Calculations on the yttrium bismuth oxide Y₂BiO₂ (#139) with HSE yield a ΔE_f of -2.85 eV atom⁻¹.
With r²SCAN, we obtain for VRh₂Cu intermetallic (#40) a dimensionless electron–phonon coupling λ_el-ph of 0.292 and a conduction-electron mean free path at 300 K of 5.567 nm.
Calculations on hexagonal MoP with PET-OMat-S (machine-learned potential) yield a lowest ω_opt(Γ) (< 0 if imaginary) of 372.1 cm^-1.
With r2SCAN+SOC, we obtain for CuAl3Sb2Te2 (P-4m2) (remark: doubtful: it includes the strain energy of another functional's geometry) a ΔE_f of -0.33 eV atom⁻¹.
With GGA-PBEsol, we obtain for PtCd₅ intermetallic (#189) (remark: without LO-TO splitting) a highest-frequency Γ mode without LO–TO splitting of 165 cm^-1.
With HSE, we obtain for MgZn3Y2Si4 (Fmmm) a bulk modulus B_0 of 86 GPa.
With HSE, we obtain for infinite-layer LaNiO₂ (-3% isotropic strain within the (100) plane) (remark: doubtful) a lowest ω_opt(Γ) (< 0 if imaginary) of -106.6 cm^-1.
Calculations on TaMoPt6 (P-6m2) with PBEsol+SOC yield a DOS within ~0.2 eV of E_F of 0.555 states/eV per atom.
Calculations on GeC₇ (#215) with GGA-PBEsol yield a ΔE_f of 0.69 eV atom⁻¹.
With r²SCAN, we obtain for the hafnium titanium zirconium nitride HfTi₃Zr₄N₂ (#69) a lowest ω_opt(Γ) (< 0 if imaginary) of 75.89 cm^-1.
With r²SCAN, we obtain for ZrTiTa₂Mo₆ intermetallic (#38) (-0.5% isotropic strain within the (001) plane) a cell length a of 3.185 Å, a lattice constant b of 4.613 Å, a c of 22.55 Å, a mass density of 10.79 g/cm3, a nearest-neighbor distance averaged over all atoms of 2.722 Å and a shortest bond length from Mo to its first coordination sphere of 2.654 Å.
Calculations on the cesium potassium sulfide CsKS₂ (#44) with HSE yield a ΔE_f of -0.99 eV atom⁻¹.
With MACE-MPA-0+D3(BJ) (machine-learned potential), we obtain for CaMgAsCl (R-3m) (at 6 GPa) a lowest ω_opt(Γ) (< 0 if imaginary) of 87.66 cm^-1.
With PET-OMAD-S (machine-learned potential), we obtain for ScCuZnAl intermetallic (#216) a ΔE_f of -0.39 eV atom⁻¹.
With GGA-PBEsol, we obtain for Ti₂AgAl₃ intermetallic (#166) a lowest ω_opt(Γ) (< 0 if imaginary) of 92.38 cm^-1.
With LMBJ, we obtain for Mg2Ge2PBi2As (C2) a hole effective mass (harmonic mean over directions) of 0.122 m_0.